DFT results

PBEsol+D3(BJ) predicts that a neutral gallium-on-indium antisite (next to 1 In, 1 S and 2 Se) in GaIn3S2Se2 in Pm, No. 6 (32-atom cell, μi = μi(pure element)) (remark: doubtful: it includes the strain energy of another functional's geometry) has an energy of formation of -0.11 eV.